{"compound": "(C_O + F) near the a-SiO2/a-InGaZnO4 interface (model 2)", "system": "at a depth of 4.0 Å in amorphous InGaZnO4 from interface 1", "method": "HISS", "remark": "one site in one model; the glass itself may hold the carrier; includes a wider rearrangement of the stack; the same calculation in HSE06 missed its lab check", "Fermi level above the amorphous InGaZnO4 VBM at which charge states +3 and +1 have equal formation energy [eV]": 3.00}